formula; symmetry; case; method; V/N [A^3/atom]
LiMnAs; P4/nmm; +2% uniaxial strain along [110]; PET-OMat-S (machine-learned potential); 15.1
monoclinic ordered W0.25Mo0.75Te2; No. 6; -; PBE+D3(BJ); 24.2